| Compound | Symmetry | System | Method | Remark | Isotropic hyperfine coupling A_iso of the ⁷³Ge nucleus [MHz] | Uniaxial part (A∥ − A_iso)/2 of the Ge-73 hyperfine tensor [MHz] |
|---|---|---|---|---|---|---|
| argutite (GeO2) | - | Ni-on-Ge substitution (Ni_Ge), charge -1, spin 1/2, about D2h symmetry, nucleus: Ge with 6 O at 1.85 to 1.92 Å, 2.84 Å from the atom with the most spin, mean of 2 alike | HSE06 | the isotropic part lacks core polarization | -0.46 | -0.13 |
| diamond-cubic Ge | - | W on a lattice site (W_Ge), at the measured lattice, charge -1, spin 1/2, about D2d symmetry, nucleus: Ge with 4 Ge at 2.45 Å, 8.01 Å from the atom with the most spin, mean of 4 alike | PBEsol on HSE06 geometries | the isotropic part lacks core polarization | -1.10 | -0.12 |
| zincblende Si0.5Ge0.5 | F-43m | interstitial Mn atom (Mn_i), an ordered alloy, charge +1, spin 2, about C3v symmetry, nucleus: Ge with 4 Si at 2.39 to 2.47 Å and 1 Mn at 2.83 Å, 2.83 Å from the atom with the most spin, mean of 3 alike | DD-PBE0 on HSE06 geometries | the isotropic part lacks core polarization | -1.98 | 0.18 |
| monoclinic ZrO2 | - | Ge–Si complex (Ge_Zr–Si_Zr), charge +1, spin 1/2, about C1 symmetry, nucleus: Ge with 5 O at 1.80 to 1.93 Å, part of the defect, 4.77 Å from the atom with the most spin | r2SCAN on HSE06 geometries | the isotropic part lacks core polarization | 0.09 | -0.04 |
| wurtzite GaN | P63mc | Ge–Mn complex (Ge_Ga–Mn_Ga), charge 0, spin 5/2, about C1 symmetry, nucleus: Ge with 4 N at 1.83 to 1.89 Å, part of the defect, 3.21 Å from the atom with the most spin | PBEsol on HSE06 geometries | the isotropic part lacks core polarization | -2.52 | -0.07 |